DFT results

## α-quartz SiO2 (space group P3221), C on Si's site next to a vacancy of Si
HSE06 hybrid DFT results
remark: C_Si–v_Si(-4) may not be converged; C_Si–v_Si can rearrange into a lower defect; v_Si(-4) may not be converged
E_bind (C_{Si}^{0} + V_{Si}^{4-} → (C_{Si}-V_{Si})^{4-}, positive = bound): 0.92 eV